Calculated properties

crystal, symmetry, system, functional, remark, result
rhombohedral ScInGaAlO6, "R3, #146", -, SevenNet-0+D3(BJ) (machine-learned potential), -, elastic constant C44 66.65 GPa; Poisson's ratio (Hill average) 0.289; longitudinal speed of sound in a polycrystal 6.710 km/s; transverse speed of sound in a polycrystal 3.655 km/s; elastic Debye temperature 555.0 K
Ba2FePtO6, Fm-3m, +0.8% biaxial strain in the (110) plane, OFR2, -, density of states within about 0.2 eV of the Fermi level 0.468 states/eV per atom; spin polarisation near the Fermi level -35.29 %; largest spin moment on one atom 3.747 μB
tetragonal Ti2FeIr2CuGa2, "P-4m2, #115", -, AM05, -, net moment 0.11 μB per atom
monoclinic Ca4FeNi2C5, "C2/m, #12", -, LDA, not the ground state, computed band gap 0.00 eV
tetragonal Ti2MnRh2CoAl2, "P-4m2, #115", -, HSE06, -, volume 13.0 Å³ per atom
In2Al3NP4, R3m, -, evGW0@r2SCAN, -, computed band gap 0.60 eV
CaFeCl5, C2/c, -, HSE06, not the ground state, net moment 0.71 μB per atom
monoclinic Ga4TiO8, "C2/m, #12", -, LDA, -, computed smallest direct gap 2.476 eV